[DFT (PBEsol)] Al₂FeIr₂MnNb₂ (space group P4̄m2), +1.5% biaxial strain in the (001) plane: net magnetization = 0.11 μ_B/atom
[DFT (r2SCAN)] TiCr2NbO8 (space group C222), at 3 GPa: net magnetization = 0.42 μ_B/atom